DD-PBE0 on HSE06 geometries predicts that the N(O)-V(Zn) associate in ZnO (charge 0, spin 1/2, about C1 symmetry, nucleus: Zn with 4 O at 1.94 to 2.06 Å, 2.89 Å from the atom with the most spin) (remark: this charge is never the stable one; the isotropic part lacks core polarization) has a ⁶⁷Zn isotropic hyperfine interaction A_iso of 0.51 MHz and a b(⁶⁷Zn) (hyperfine convention A∥ = a + 2b) of 0.74 MHz.